W3Os (Pm-3n): theory against experiment

Band gap
- expt.: 0 eV (A15, a metal, no gap)
- calculated, r2SCAN: 0.00 eV
- calculated, PBE: 0.00 eV